DFT results

PBEsol+D3(BJ) gives Cu-site Pb (Pb_Cu) in delafossite AlCuO2 (R-3m) (25% Pb doping) a theoretical widest gap near the Fermi level of 0.267 eV and a theoretical gap between filled and empty levels of 0.000 eV. SCAN predicts that a neutral vacancy on the P sublattice (V_P) in CuMgP (F-43m) (pure-element reservoirs, 24-atom supercell) (remark: doubtful: it includes the strain energy of another functional's geometry) has a formation energy of 1.94 eV.